When a (1 1 0) slab of tetragonal HfTiN$_{2}$ (space group #123) (thickness t = 4.4 Å) is calculated with GGA-PBE, the work function is 2.64 eV.